Calculated properties

crystal, system, functional, remark, most stable defect charge state with the Fermi energy at the top of the silicon valence band [e], stable charge state with the Fermi level at the conduction band minimum of Si [e]
"B on Si's site with added H near the SiO2/Si(001) interface, model 3", 3.5 Å from interface 1 on the Si side, HSE06, one site in one model; shallow levels aren't counted, 0.00, -1
O vacancy near the Si4O5N2-on-Si(001) interface after F addition to the defect, "within non-crystalline Si4O5N2, 4.7 Å from interface no. 1", TASK, one site in one model; shallow levels aren't counted; its depth differs with its charge, 1, 0.00
interstitial H near the interfaces of Hf0.5Zr0.5O2 on an interfacial SiO2 layer on Si(001), "3.1 Å into the amorphous Hf0.5Zr0.5O2 from interface 2, the first interface of SiO2 with Hf0.5Zr0.5O2, bonded to 1 O at charge +1, bonded to 2 Hf + 1 Zr at charge -1", TASK, one site in one model; shallow levels aren't counted, 1, -1
substitutional P on the Si site with added H near the HfO2/Si(001) interface, "8.5 Å inside the Si from interface 1, where its top (001) surface meets HfO2", TASK, one site in one model; shallow levels aren't counted; the passivant doesn't stay bonded at the defect, 2, 0.00
interstitial C near the interface of HfO2/SiO2 on Si(001) (model 2), "0.1 Å into the amorphous SiO2 from interface 3, the second interface of SiO2 with HfO2, bonded to 2 O + 1 Si at charge +2, bonded to 1 Hf + 1 O + 1 Si at charge -1", r2SCAN, one site in one model; shallow levels aren't counted; includes a wider rearrangement of the stack, 2, 0.00